DFT results

compound	system	method	remark	¹¹⁵In quadrupolar coupling constant C_Q [MHz]	η_Q
amorphous InGaZnO4	In atom (with a share of the trapped electrons; neighbours O at 2.07, 2.19, 2.37, 2.37 and 2.46 Å; nearest metal Zn at 2.71 Å; 2.0 Å from the defect) at an O vacancy (charge 0; the missing O was bonded to 1 In and 3 Zn; nearest metals Zn at 1.7 Å, Zn at 1.9 Å, In at 2.0 Å, Zn at 2.5 Å and Ga at 3.5 Å)	r²SCAN	such values missed their lab check, which had only other elements; a learned potential made the glass; it may ionize in a larger cell	-308	0.77